Simulation summary

Formula  Case  Method  Remark  Result
HI(g) + e⁻ → I(g) + H⁻(g)  -  PBE0-D3(BJ)//ωB97X-D3(BJ)  not checked against measurements  0 K thermochemical threshold energy 2.35 eV
an interstitial O2 molecule in amorphous In-Ga-Zn oxide (In:Ga:Zn = 3:1:1)  at a site beside a void where it rests at charge 0 as a triplet O2 molecule, with O bonded to no metal, and O bonded to In at 2.61 Å  r²SCAN  a learned potential made the glass; not checked against measurements, and a related check on crystals missed; one site in one model  transition level ε(2−/0) measured down from the CBM -0.01 eV